First-principles data

aqueous [Cu(C<sub>6</sub>H<sub>4</sub>O<sub>2</sub>)(OH)(H<sub>2</sub>O)]⁻ ion, square planar, doublet, ligand bound by 2 phenolic O; ligand, in any protonation state: catecholate by ωB97M-V/SMD//B3LYP-D4 with no outer waters => lowest Wiberg bond order from Cu to the ligand's phenolic O 0.24, highest Wiberg bond order from Cu to the ligand's phenolic O 0.27, Wiberg bond order from Cu to hydroxide 0.29, Wiberg bond order from Cu to water 0.14